Computed values

formula  symmetry  system  theory  remark  result
ZrSi2  Cmcm  dissolved Au, rich limits set by the pure elements or spontaneous vacancies, ignoring other compounds  DFT-r2SCAN  this method missed its lab check  Zr-rich equilibrium activation enthalpy of diffusion via V_Zr, with its most stable site as the zero of energy 11.26 eV; Q (V_Si mechanism, equilibrium, Zr-rich, from the most stable site) 1.64 eV; Q (V_Zr mechanism, equilibrium, Si-rich, from the most stable site) 7.30 eV; Si-rich equilibrium activation enthalpy of diffusion via V_Si, with its most stable site as the zero of energy 2.43 eV
ZrC (zirconium monocarbide)  Fm-3m  Hf dissolved, chemical potentials bounded by the elemental phases or spontaneous vacancy formation, competing compounds not considered  DFT-r2SCAN  this method missed its lab check; this route is in doubt  Zr-rich equilibrium activation enthalpy of diffusion via V_Zr, with its most stable site as the zero of energy 12.35 eV; Q (V_Zr mechanism, equilibrium, C-rich, from the most stable site) 11.20 eV